Computed values

Within r2SCAN+rVV10, MgAuInSe₂ (#164) is found to have a density of 7.05 g cm⁻³, a formation energy with respect to competing phases of 76 meV/atom, an atomization energy per atom of 3.52 eV/atom and a density of states at the Fermi level of 0.08 per eV per atom.
MgSc₂TaS₆ (#2) was studied in r2SCAN+rVV10, where its computed bandgap equals 0.0 eV.
Within r2SCAN meta-GGA, CoNiPd₆Si₄ (#189) is found to have a density of 8.92 g cm⁻³, a formation energy with respect to competing phases of 53 meV/atom, an atomization energy per atom of 4.96 eV/atom and a density of states at the Fermi level of 0.18 per eV per atom.
Sb2Se2S (Pnma) was studied in r2SCAN+rVV10, where its ΔH_f equals -0.3 eV/atom.
InGeSb (#143) was studied in r2SCAN+rVV10, where its cell volume per atom equals 30 Å3/atom.
LiMnMoO₄F (#15) was studied in HSE06 hybrid DFT, where its average altermagnetic spin splitting (HSE06) equals 0.110 eV.
Within r2SCAN+rVV10, AsO (P21/c) is found to have a computed bandgap of 0.8 eV.
TaMoO₅ (#15) was studied in r2SCAN+U, where its density equals 6.98 g cm⁻³ and its formation energy with respect to competing phases equals 58 meV/atom.
Sc5Co4Pd6Al4Sb (I-4) was studied in r2SCAN meta-GGA, where its cell volume per atom equals 15 Å3/atom.
InV₃O₈ (#15) was studied in r2SCAN+U, where its ΔH_f equals -2.3 eV/atom.
Within r2SCAN+rVV10, Ta2VBi (Pm) (remark: the magnetic order is undecided) is found to have a net magnetization of 0.0 Bohr magnetons per atom.
antifluorite Li₂Se was studied in r2SCAN meta-GGA, where its bulk modulus equals 35 GPa.
In2WO6 (Pbcn) (no spin) was studied in r2SCAN meta-GGA, where its ΔH_f equals -2.1 eV/atom.
Fe₆Pd (#47) was studied in r2SCAN meta-GGA, where its ΔH_f equals 0.0 eV/atom.
MnMoN₂ (#57) was studied in r2SCAN meta-GGA, where its cell volume per atom equals 10 Å3/atom.
the InGaGe₂Te(1 5 0) surface (#20) was studied in r2SCAN+rVV10, where its ionization potential (IP) equals 4.8 eV.
Within r2SCAN+rVV10, Sb₄Si₂Te₁₃ (#3) (no spin) is found to have a density of 5.90 g cm⁻³, an atomization energy per atom of 2.88 eV/atom and a density of states at the Fermi level of 0.322 per eV per atom.
Cu7O3(AsO4)F5 (Fdd2) was studied in r2SCAN meta-GGA, where its net magnetization equals 0.0 Bohr magnetons per atom.
Within r2SCAN meta-GGA, ZrSnGe₂ (#74) is found to have a ΔH_f of -0.4 eV/atom.
Within r2SCAN+rVV10, Y2MnBBi (Cmce) is found to have a ΔH_f of -0.5 eV/atom.
Within r2SCAN meta-GGA, CaThAu₂Sn₂ (#115) is found to have a density of 9.38 g cm⁻³, a formation energy with respect to competing phases of -13 meV/atom and an atomization energy per atom of 4.36 eV/atom.
Within r2SCAN meta-GGA, NbWTe₄ (#2) is found to have a ΔH_f of -0.3 eV/atom.
Within r2SCAN meta-GGA, the Mn₃Co₂(01-18) surface (#166) is found to have a work function of 4.2 eV.
Within r2SCAN+rVV10, Ni2GeS4 (Pnma) is found to have a net magnetization of 0.0 Bohr magnetons per atom.
Within DFT (r2SCAN), NaRuO₃ (#62) (start: r²SCAN) is found to have a r²SCAN bandgap before the G₀W₀ correction of 0.33 eV.
BiGa₃O₆ (#36) was studied in r2SCAN+rVV10, where its cell volume per atom equals 13 Å3/atom.
Within G0W0@r2SCAN, before the exciton, SrCaSi₂F₁₂ (#166) is found to have a computed E_g (G0W0, no excitonic correction) of 12.92 eV.
Within r2SCAN meta-GGA, Zn₂Ga₂O₅ (#36) is found to have a cell volume per atom of 10 Å3/atom.
Within r2SCAN meta-GGA, AuScGeO₅ (#2) is found to have a cell volume per atom of 13 Å3/atom.
Cu₂TiSe₃ (#12) was studied in the learned potential PET-MAD, at its own relaxed structure and not DFT's, where its mean atomic volume of the MLFF-optimized structure equals 21.17 Å3/atom, its MLFF-predicted E_form after MLFF relaxation equals -0.759 eV/atom and its machine-learned force field energy above the hull of competing phases at MLFF-optimised geometries equals 14 meV/atom.
Within r2SCAN+U, Li₂Fe₃O₅ (#63) is found to have a current spin polarization P (maximized over direction) of 0.00 %, a largest altermagnetic band splitting of 0.00 eV and an average altermagnetic spin splitting of 0.000 eV.
LiCrTe2 (Fd-3m) was studied in r2SCAN+rVV10 (remark: without spin-orbit coupling), where its computed bandgap equals 0.1 eV.